DFT results

## Rh on Ru(0001) at 100 Pa and 100 °C
RPBE results
E_exch with layer 2 (minimum): 0.43 eV
activation barrier for the O + H reaction: 1.18 eV
forward activation energy of the OH + H step: 0.83 eV

## +1% strained Pt(111)
RPBE results
E_exch with layer 2 (minimum): 0.00 eV
upward shift of OH from the scaling line: 0.24 eV
dissolution potential: 1.18 V

## (111) crystal face of Ir
VASP (RPBE) results
E_exch with layer 2 (minimum): 0.00 eV
upward shift of OH from the scaling line: 0.03 eV
overpotential for ORR: 0.998 V
dissolution potential: 1.16 V